Q: What does optB88-vdW//r2SCAN+rVV10 give for the reaction Ti(NMe2)4 → C8H23N4Ti* + H* (by C-H scission; Ti(NMe2)4 = tetrakis(dimethylamido)titanium) on bare Mo(110) (1.12 nm² cell) (remark: not checked against measurements)?
A: The reaction energy (from the separated reactants to the adsorbed products, with the surface annealed) is -3.88 eV.

Task: estimate the optB88-vdW//rev-vdW-DF2 result for H loss from cyclo[C(CH2CH3)CH2CH2CH2CH2CH]* to the surface, giving cyclo[C(CH2CH3)CH2CH2CH2CHCH]* + H*, on Ru(10-15) (remark: not checked against measurements).
Answer: reaction energy (each species adsorbed separately) -0.67 eV